First-principles data

Q: What does HSE06+D3 give for rhombohedral YOCl?
A: The calculated largest gap near EF is 5.854 eV and the calculated energy of the lowest unoccupied state relative to the highest occupied state is 5.854 eV.

Q: What does PBEsol give for PdCuZnAl in P4mm, no. 99?
A: The incompressibility is 149 GPa.

Task: estimate the SevenNet-0 (machine-learned potential) result for a chlorine-for-fluorine substitution (site 2 of 4) in BaBr2F8 in I-4, no. 82 (substituted fraction x = 1/32).
Answer: ΔE_sub 1.35 eV

Task: estimate the HSE06 result for an aluminum-for-gallium substitution in GaB4P5 in R3m, no. 160 (substituted fraction x = 1/4).
Answer: ΔE_sub -0.39 eV

Task: estimate the PBEsol result for RbMgAgTe2 in I-4m2, no. 119.
Answer: wavenumber of the lowest-lying optical phonon at the Brillouin zone centre (negative if imaginary) 47.28 cm^-1

Task: estimate the HSE06 result for MgY2HfO6 in R3, no. 146.
Answer: calculated largest gap near EF 6.370 eV and calculated energy of the lowest unoccupied state relative to the highest occupied state 6.370 eV

Task: estimate the PET-OMat-S (machine-learned potential) result for PdNi4 in C2/m, no. 12 (remark: without LO-TO splitting).
Answer: highest-frequency Γ mode without LO–TO splitting 261 cm^-1

Task: estimate the PET-MAD-S 1.6 (machine-learned potential) result for Ga4Se3STe2 in Cm, no. 8.
Answer: isotropic shear modulus μ (Hill approximation) 19.42 GPa, E_Hill 47.12 GPa, maximum phonon frequency at Γ (simulation cell) 334.6 cm^-1, mixing energy relative to Ga2Se2Te and Ga2S2Te in the I41md structure 0.876 meV per atom, Poisson's ratio (Voigt–Reuss–Hill average) 0.213 and isotropic aggregate VP 3.354 km/s

Q: What does r2SCAN give for a neutral indium vacancy (site 3 of 3) in In5AlAs6 in P-1, no. 2 (36 atoms per supercell)?
A: The mean density of states in a window of roughly ±0.4 eV centred on EF is 0.414 states/eV per atom.

Task: estimate the r2SCAN result for GeC7 in Cm, no. 8 (remark: doubtful).
Answer: CBM effective mass 0.41 m₀

Q: What does HSE06 give for a neutral gallium vacancy in CuGaCl2I2 in P1, no. 1 (36-atom cell, chemical potentials of the pure elements) (remark: doubtful: it includes the strain energy of another functional's geometry)?
A: The formation energy E_f is 4.60 eV.

Q: What does HSE03 give for a neutral Ge-on-Nb antisite in ZrNbCGe in P-3m1 (32-atom cell)?
A: The mean density of states in a window of roughly ±0.4 eV centred on EF is 0.337 states/eV per atom.

Q: What does TM give for a (001) film of BaCuSe2 (about 9 Å thick (on the ordered crystal's own axes), with Te for the outermost Se)?
A: The WF is 5.29 eV.

Q: What does PBEsol+DMFT give for MoNi9Al2 in P4/mmm, no. 123?
A: The maximum PM-phase persistent d-shell moment is 0.155 μ_B and the largest equal-time local magnetic moment of any d shell is 1.772 μ_B.

Task: estimate the SOGGA result for a scandium-for-titanium substitution in Ti3Ir2In3 in P-62m, no. 189 (substituted fraction x = 1/9).
Answer: mean density of states in a window of roughly ±0.4 eV centred on EF 0.509 states/eV per atom

Task: estimate the PBEsol result for Sr3Pt4Zn4 in I-43m, no. 217.
Answer: Poisson's ratio (Voigt–Reuss–Hill average) 0.370